DFT results

- atomic O adsorbed on Mo(110) precovered with 2.9 (CH3)3CN per nm², 1.75 nm² cell: RPBE//rev-vdW-DF2 (remark: the same calculation in rev-vdW-DF2 missed its lab check on clean surfaces; the clean surface's cell may differ in width) adsorption energy difference from the bare surface (positive if weaker) 0.02 eV